Within r2SCAN meta-GGA, CrRu2 [P63/mmc] is found to have a theoretical bandgap of 0.00 eV. Within HSE06 hybrid DFT, the (110) face of Z phase (CrNNb) (10.6 Å thick film) is found to have a theoretical bandgap of 0.00 eV. The (110) surface of Co4Pt5Zn [P4/mmm] (5.7 Å film) was studied in WC, where its theoretical bandgap equals 0.00 eV. The (10-10) surface of La3NiSn [P63/mmc] (19.2 Å film) was studied in HISS, where its theoretical bandgap equals 0.00 eV. The (100) face of CaMnSb2 (calcium manganese antimonide) [P4/nmm] (4.3 Å thick film) was studied in HSE06 hybrid DFT (remark: not the ground state), where its theoretical bandgap equals 0.00 eV. Within HSEsol, the (100) face of Fe-Co-Ni compound Fe2Co2Ni [I4mm] (4.9 Å thick film) is found to have a theoretical bandgap of 0.00 eV. the Zr-Au-In compound ZrAuIn [P-62m] was studied in HSE06 hybrid DFT, where its theoretical bandgap equals 0.00 eV. the Sc-Pd-Al compound Sc4Pd2Al [R-3m] was studied in HSE06 hybrid DFT, where its theoretical bandgap equals 0.00 eV. Within HSE06 hybrid DFT, In2GaP3 (indium gallium phosphide) [P-4m2] is found to have a theoretical bandgap of 1.58 eV. Experimentally, bulk PdS (P42/m) has a band gap of 1.6 eV. Within HSE06 hybrid DFT, the (101) face of PdS (palladium sulfide) [P42/mmc] (15.1 Å thick film) is found to have a theoretical bandgap of 0.97 eV. The (0001) face of Ta-Nb compound Ta2Nb5 [R-3m] (13.3 Å thick film) was studied in PBEsol+DMFT, where its theoretical bandgap equals 0.00 eV. Within r2SCAN+D3(BJ), a sheet of Bi5S3SbTe6 [Cm] (2-layer stack) is found to have a theoretical bandgap of 0.54 eV. Within HISS, the (110) face of Pd-Ni compound PdNi4 [I4/mmm] (9.0 Å thick film) is found to have a theoretical bandgap of 0.00 eV. Within HSE03, the Ta-Ru-Cu-Pt compound TaRuCu2Pt2 [Imm2] is found to have a theoretical bandgap of 0.00 eV. A (10-10) film of Hf6AgSb2 (hafnium silver antimonide) (~13 Å thick, indexed on the ordered crystal's axes) was studied in HSE06 hybrid DFT, where its theoretical bandgap equals 0.00 eV. Within HSE06 hybrid DFT, the (11-20) face of ordered InP0.25Sb0.75 [R3m] (11.2 Å thick film) is found to have a theoretical bandgap of 1.11 eV. The (010) face of Nb-W-Mo compound Nb3WMo6 [P21/m] (8.9 Å thick film) was studied in HSE06 hybrid DFT, where its theoretical bandgap equals 0.00 eV. In experiments on bulk AuSn (B8_1, P63/mmc), the band gap is 0 eV (a metal, no gap). Within HSE06 hybrid DFT, the (001) face of Au-Sn compound AuSn [Pnma] (5.6 Å thick film) is found to have a theoretical bandgap of 0.00 eV. The (111) face of Ti2Co6B (titanium cobalt boride) [Fm-3m] (12.5 Å thick film) was studied in PBEsol+DMFT, where its theoretical bandgap equals 0.00 eV. Within HSE06 hybrid DFT, the (100) face of La-Co-Al compound LaCoAl [Pbcm] (16.7 Å thick film) is found to have a theoretical bandgap of 0.00 eV. Within r2SCAN meta-GGA, the (001) surface of LaIrAl2 [Cmcm] (11.0 Å film) is found to have a theoretical bandgap of 0.00 eV. BGa4P4Sb [R3m] was studied in r2SCAN meta-GGA, where its theoretical bandgap equals 0.00 eV. Within HSE06 hybrid DFT, the Pu-Zn-Ga compound Pu2ZnGa3 [R-3m] is found to have a theoretical bandgap of 0.00 eV. Within HISS, the (110) surface of Pt3AuZn4 [P4/mmm] (6.0 Å film) is found to have a theoretical bandgap of 0.00 eV.